Simulation summary

r2SCAN meta-GGA predicts that an AgZn2GaS4(100) slab (Pmn21, No. 31) has a surface energy σ of 0.46 J m⁻².